MgAgInSn (space group No. 156) by PBEsol → incompressibility 51 GPa
SrCaAl2Si2O8F2 (space group C2) by SevenNet-0+D3(BJ) (machine-learned potential) → incompressibility 122 GPa
La2BiSb (space group No. 123) by PBEsol → incompressibility 55 GPa
Fe6CoNi3 (space group Amm2) by PBEsol → incompressibility 190 GPa
TiPt6Pd (space group No. 123) by PBEsol → incompressibility 267 GPa
In2GeTe (space group No. 122) by PBEsol → incompressibility 42 GPa
LaAlCl6 (space group No. 225) by AM05 → incompressibility 40 GPa
IrRuCu2Al4 (space group No. 35) by PET-OMat-S (machine-learned potential) → incompressibility 166 GPa
Zr6PdSi2 (space group No. 189) by PET-MAD-S 1.6 (machine-learned potential) → incompressibility 110 GPa
YNiRh (space group No. 187) by BEEF-vdW → incompressibility 109 GPa
Al3P2As (space group No. 25) by PBEsol → incompressibility 82 GPa
Rh2In3 (space group No. 164) by PBEsol → incompressibility 132 GPa
Cu2ScAlSe4 (space group No. 121) by PBEsol → incompressibility 70 GPa
LaInGa (space group No. 156) by PET-MAD-S 1.6 (machine-learned potential) → incompressibility 66 GPa
Mn2InGa2 (space group No. 65) by PBEsol (remark: not the ground state) → incompressibility 84 GPa
Zr5NbAu2 (space group No. 115) by PBEsol → incompressibility 141 GPa
Sc2Hf3N4 (space group No. 164) by PBEsol → incompressibility 211 GPa
TiPd2In (space group Fm-3m) by HSE06 → incompressibility 157 GPa
CaIn3Zn (space group No. 107) by SevenNet-0 (machine-learned potential) → incompressibility 38 GPa
In2Sb2SeSTe4 (space group No. 10) by rVV10 → incompressibility 36 GPa
Ti3ZnGa3Ge2 (space group No. 189) by PBEsol → incompressibility 119 GPa
La2AsTe (space group No. 160) by PBEsol → incompressibility 64 GPa
Ca2RuZn3 (space group No. 166) by HSE06 → incompressibility 71 GPa
Fe6BSiGe (space group No. 174) by MACE-MPA-0 (machine-learned potential) → incompressibility 183 GPa
Ca2CuSnN (space group No. 123) by MACE-MPA-0 (machine-learned potential) → incompressibility 50 GPa
MgY2Zn (space group No. 123) by vdW-DF2 → incompressibility 46 GPa
TiRhAs (space group No. 216) by PBEsol → incompressibility 173 GPa
Mo6IrCu (space group Pm-3) by PBEsol → incompressibility 280 GPa
Mg3ZnGe2O8 (space group R-3m) by PBEsol → incompressibility 172 GPa
Ta2V3Mo (space group No. 166) by SevenNet-0 (machine-learned potential) → incompressibility 214 GPa
Mn2CuGe (space group No. 123) by HSEsol (remark: doubtful: it relaxed to a cell whose proportions differ from the given one's by over 8%) → incompressibility 91 GPa
V4InZnC2 (space group No. 187) by PBEsol → incompressibility 173 GPa